Simulation summary

When a wurtzite MgO(10-10) slab (d_slab = 14.3 Å) is calculated with r2SCAN meta-GGA, the surface energy γ is 1.51 J m⁻². Experimentally, MgO (Fm-3m) has a mean surface energy of 1 J/m² (298 K, in vacuum). When a B2 AlFe(110) slab (d_slab = 10.1 Å) is calculated with PET-OMat-S (machine-learned potential), the surface energy γ is 1.86 J m⁻². When a cubic Ag2O(111) slab (d_slab = 10.9 Å) is calculated with DFT-LDA, the surface energy γ is 0.72 J m⁻². We ran MACE-MPA-0 (machine-learned potential) on a (110)-oriented surface of zirconium titanium nitride ZrTi3N4 (P4/mmm) (d_slab = 4.3 Å) and found that its surface energy γ is 1.39 J m⁻². When an In2PAs(11-20) slab (P3m1) (d_slab = 8.4 Å) is calculated with DFT (PBE) (remark: doubtful: it includes the strain energy of another functional's geometry), the surface energy γ is 0.43 J m⁻². When the (10-11) surface of Gd2O2Se (P-3m1) (12.0 Å film) is calculated with DFT (PBEsol), the surface energy γ is 1.49 J m⁻². We ran DFT (PBE) on a (010)-oriented surface of tantalum titanium oxide TaTiO4 (Cmmm) (d_slab = 3.4 Å) and found that its surface energy γ is 0.78 J m⁻². When a C40 TaSi2(0001) slab (d_slab = 13.2 Å) is calculated with DFT-LDA (remark: doubtful: it includes the strain energy of another functional's geometry), the surface energy γ is 2.83 J m⁻². We ran MACE-MPA-0 (machine-learned potential) on the (001) surface of Sc2InN3 (Immm) (9.6 Å film) and found that its surface energy γ is 2.54 J m⁻². When a MnP-type NiGe(010) slab (d_slab = 3.5 Å) is calculated with r2SCAN meta-GGA (remark: doubtful: it includes the strain energy of another functional's geometry), the surface energy γ is 1.35 J m⁻². When the (110) surface of half-Heusler MgPtSb (F-43m) (9.0 Å film) is calculated with PET-OMAD-S (machine-learned potential), the surface energy γ is 0.96 J m⁻². We ran DFT-LDA on a 4H-ZnSe(10-10) slab (P63mc) (d_slab = 6.9 Å) (remark: doubtful: it includes the strain energy of another functional's geometry) and found that its surface energy γ is 0.63 J m⁻². In the lab, ZnSe (F-43m) shows a surface energy of 0.6 J/m² ((110) face, fracture energy, fracture experiments). When a (11-20)-oriented surface of indium gallium phosphide In2Ga3P5 (R3m) (d_slab = 7.9 Å) is calculated with DFT-LDA (remark: doubtful: it includes the strain energy of another functional's geometry), the surface energy γ is 0.83 J m⁻². When the (100) surface of YAl4N5 (C2/m) (4.3 Å film) is calculated with DFT (PBEsol), the surface energy γ is 3.25 J m⁻². When a CGeSi4(100) slab (Imm2) (d_slab = 5.4 Å) is calculated with DFT (PBE) (remark: doubtful: it includes the strain energy of another functional's geometry), the surface energy γ is 1.15 J m⁻². We ran PET-OMAD-S (machine-learned potential) on a MnP-type PdSi(010) slab (Pnma) (d_slab = 13.8 Å) and found that its surface energy γ is 1.51 J m⁻². When the (001) surface of Ta3Ge5Si (C2) (13.5 Å film) is calculated with DFT (PBEsol) (remark: doubtful: it includes the strain energy of another functional's geometry), the surface energy γ is 1.95 J m⁻². We ran Buckingham (force field) on a (001)-oriented surface of titanium oxide TiO2 (Pnma) (d_slab = 13.5 Å) and found that its surface energy γ is 0.74 J m⁻². Measurements on TiO2 (rutile, P42/mnm) find a mean surface energy of 2.2 J/m² (surface enthalpy). When a Si2CGe(11-20) slab (P3m1) (d_slab = 5.2 Å) is calculated with DFT (PBEsol), the surface energy γ is 1.14 J m⁻². When a (001)-oriented surface of Co-Al compound CoAl5 (P2/m) (d_slab = 19.4 Å) is calculated with r2SCAN meta-GGA (remark: doubtful: it includes the strain energy of another functional's geometry), the surface energy γ is 1.08 J m⁻². We ran r2SCAN meta-GGA on a Cs2GeI6(111) slab (Fm-3m) (d_slab = 13.1 Å) (remark: doubtful: it includes the strain energy of another functional's geometry) and found that its surface energy γ is 0.07 J m⁻². When a fluorite-type TiH2(111) slab (d_slab = 17.9 Å) is calculated with DFT-LDA (remark: doubtful: it includes the strain energy of another functional's geometry), the surface energy γ is 1.85 J m⁻². When a (11-20)-oriented surface of magnesium cadmium zinc oxide Mg2CdZnO4 (P3m1) (d_slab = 8.3 Å) is calculated with PBE+D3 (remark: doubtful: it includes the strain energy of another functional's geometry), the surface energy γ is 1.40 J m⁻². When a Pb2SeTe(11-20) slab (R-3m) (d_slab = 4.5 Å) is calculated with DFT-LDA (remark: doubtful: it includes the strain energy of another functional's geometry), the surface energy γ is 0.39 J m⁻².